First-principles data

Task: estimate the r²SCAN ΔSCF on r²SCAN+rVV10 geometries result for an N atom (in C6H19AlHfN3O2; bonded to 2 C and Hf; one of 3 alike) of the adsorbed product of the step Al-O-H* + Hf(NMe2)4 → Al-O-Hf(NMe2)3* + HNMe2 (earlier: AlMe3 monomer binds at O-H and loses Me as CH4, then H2O replaces the grafted group's Me with OH, releasing CH4 (twice)) on α-cristobalite SiO2(101) with 4.9 single silanols per nm² (coverage 0.61 per nm²) (remark: its lab check passed, but had no case like this; the product may have lower forms).
Answer: nitrogen 1s ionisation energy referred to the adsorbate-free surface's vacuum level after calibration against a single measured line 403.34 eV

Task: estimate the PBEsol ΔSCF on r²SCAN+rVV10 geometries result for an N atom (bonded to 2 C and Ta; one of 5 alike) of intact adsorbed Ta(NMe2)5 on hydroxylated (-111) surface of monoclinic HfO2 with 2.3 terminal and 2.3 bridging OH groups per nm² (θ = 0.76 nm⁻²) (remark: its lab check passed, but had no case like this; at best metastable, as a reacted form is lower).
Answer: nitrogen 1s ionisation energy referred to the adsorbate-free surface's vacuum level after calibration against a single measured line 402.31 eV

Task: estimate the r²SCAN ΔSCF on r²SCAN+rVV10 geometries result for an N atom (in C6H19N2Si, which has no bond to the surface; bonded to 2 C and Si) of reacted SiMe2(NMe2)2 (turned into C6H19N2Si (with H from the slab, with no bond to the surface)) on (111) surface of TiN with a full oxygen overlayer where the next nitrogen layer would lie and hydrogen on every third oxygen atom (θ = 1.08 nm⁻²) (remark: its lab check passed, but had no case like this; an idealized termination; other products may be lower; the hole is probably overscreened in this small cell; a charge-transfer final state, so the main line may lie higher).
Answer: N 1s core-level binding energy relative to EF (calibrated against one experimental peak) 400.79 eV, ΔBE(N 1s) vs. the substrate peak 3.57 eV and final-state term of ΔEB(N 1s) relative to the substrate peak 2.48 eV

Task: estimate the PBEsol ΔSCF on r²SCAN+rVV10 geometries result for an N atom (in C10H24MoN3; bonded to C and Mo, and to 2 Mo of the surface; one of 2 alike) of reacted Mo(NtBu)2(NMe2)2 (split into C10H24MoN3 (on Mo) and C2H6N (on Mo)) on pristine molybdenum (110) substrate (θ = 0.65 nm⁻²) (remark: its lab check passed, but had no case like this; other products may be lower).
Answer: N 1s core-level binding energy relative to EF (calibrated against one experimental peak) 397.84 eV